Task: estimate the LC-ωPBE-D3(BJ)/SMD//B3LYP-D4 result for Si–O scission (cluster: Si(CH3)(OH)2-OSi(OH)3, model for: low-k SiCOH, etchant: aq. H3PO4 with H3O⁺) (associative alternative to the most favorable pathway found, 1 M etchant as a preformed complex, 3 added explicit waters) (remark: this method missed its lab check).
Answer: maximum Gibbs energy rise from the reactants or any minimum to a later transition state at 25 °C 80.4 kJ mol⁻¹

Q: What does DFT (r2SCAN) give for a Sn-on-Al substitution (Sn_Al) in zinc blende aluminum arsenide (F-43m, No. 216) (lowest-energy configuration for each charge state) (remark: not checked against measurements)?
A: The diagonal component of the isotropic elastic dipole tensor, P11 = P22 = P33 (charge state +1, EF at VBM, positive for lattice expansion) is 4.7 eV.

Task: estimate the hybrid DFT (HSE06) result for Mo in an interstitial position (Mo_i) in 4H-silicon carbide (4H polytype, charge +2, spin 1, about Cs symmetry, nucleus: C with 4 Si at 1.85 to 1.89 Å, 4.02 Å from the atom with the most spin, mean of 2 alike) (remark: the ground state is unsure).
Answer: isotropic ¹³C hyperfine coupling constant 6.06 MHz, dipolar part of the ¹³C hyperfine interaction, (A∥ − A_iso)/2 1.03 MHz, N↑ − N↓ in the atom's Voronoi cell 0.017 electrons, Ns↑ − Ns↓ in the atom's PAW sphere 0.002 electrons and PAW-sphere p spin population of the atom 0.009 electrons

Task: estimate the rev-vdW-DF2 result for the reaction SiH3N(CH3)2* → N(CH3)2* + SiH3* on Si-terminated Mo3Si(110) precovered with 8.9 Cl per nm² (1.35 nm² cell) (remark: the surface itself rearranges; the layer rearranges into a higher form than its reference, and a lower one may exist).
Answer: N-Si bond length in the transition state (breaking bond) 2.30 Å, magnitude of the imaginary frequency at the transition state in the rigid-slab approximation 181 cm^-1, net QTAIM charge on the adsorbate in the transition state -0.40 e and ΔE_ZPE‡ for the forward reaction 0.06 eV